DFT results

formula; space group; system; functional; calculated VBM–CBM gap [eV]
Hf1 Mg4 O12 Ti2 Zr1; No. 146; -; HSE06; 5.1
Ag1 Ba1 Mg1(100); No. 129; t_film = 9.4 Å; HSE06; 0.0
Sn4Hg2S3Te3; Pm; -; evGW0@r2SCAN; 0.8
Co4 Ga1 Mn3(100); No. 139; t_film = 6.0 Å; HSE06; 0.0
O4 Sc1 Y1; No. 8; -; HSE06; 5.4
K1 Li1 S1; -; (100)-oriented slab, thickness of about 13 Å, with substitution of the outermost K by Cs; HSE06; 3.1
Al2 O6 Pb1 Zr1(112̄0); No. 164; t_film = 3.4 Å; HSE06; 3.7
Ag1 In1 Ti1 Zn1(110); No. 99; t_film = 8.4 Å; HSE06; 0.0